zirconium mononitride (ZrN) (Fm-3m), (111) slab, one face of a slab cut with steps, 15.9 Å thick, lateral cell 6.49 by 6.49 Å, included angle 60°, uppermost Zr on that face | r2SCAN meta-GGA (remark: r2SCAN probably overstates the clean faces' magnetism) | Bader charge 1.75 e | shortest Zr-N distance 2.03 Å | atomic magnetic moment 0.13 μB
CuZn(111) surface (Pm-3m), Cu site 1.11 Å under the highest surface atom, stepped slab, 16.9 Å thick, 4.13 × 7.15 Å² cell | r2SCAN meta-GGA (remark: may depend on the slab's thickness) | Bader charge -0.19 e | shortest Cu-Zn distance 2.516 Å
bismuth (Bi) (R-3m), (11-20) slab, A7 structure, 15.9 Å slab, with a stepped cut in a cell of 7.85 × 8.69 Å at 108°, for the outermost Bi atom | r2SCAN meta-GGA (remark: may depend on the slab's thickness) | Bader charge -0.03 e | shortest Bi-Bi distance 3.023 Å
hafnium diboride (HfB2) (P6/mmm), (10-10) slab, AlB2-structured slab, 16.3 Å thick, cut with steps, 4.69 by 4.69 Å periodic cell, inter-axis angle 96°, on one of the two faces, the topmost B atom | r2SCAN meta-GGA (remark: r2SCAN probably overstates the clean faces' magnetism) | Bader charge (the lower of its 2 distinct values) -1.29 e | Bader charge (the higher of its 2 distinct values) -0.64 e | shortest B-B distance (the lower of its 2 distinct values) 1.586 Å | shortest B-B distance (the higher of its 2 distinct values) 1.724 Å
molybdenum phosphide (MoP) (P-6m2), (11-20) slab, WC-type structure, 16.2 Å slab, cut between atomic planes 1.62 Å apart, with Mo and P outermost on both sides, reconstructed in a cell of 3.18 × 11.21 Å, on one of the slab's two faces, for the P atom 1.92 Å below the outermost atom | r2SCAN meta-GGA (remark: r2SCAN probably overstates the clean faces' magnetism; may depend on the slab's thickness) | Bader charge -0.79 e | shortest P-Mo distance 2.41 Å